| Formula | System | Theory | Remark | ¹⁷O C_Q [MHz] | Quadrupole asymmetry parameter η |
|---|---|---|---|---|---|
| non-crystalline InGaZnO$_4$ | O atom (bonded to 2 In, 1 Ga and 1 Zn; 3.81 Å from the defect) at interstitial H (charge -1; as a hydroxyl; nearest metals Ga at 2.3 Å, Ga at 2.4 Å, Ga at 2.7 Å, Zn at 2.7 Å and Zn at 2.7 Å) | r²SCAN | such values missed their lab check; a learned potential made the glass; the structure isn't a minimum in HSE06; it may ionize in a larger cell; metals trap two of the electrons, and in HSE06 such forms are almost never as stable as charge +1; includes a lasting rearrangement of the glass | -3.14 | 0.26 |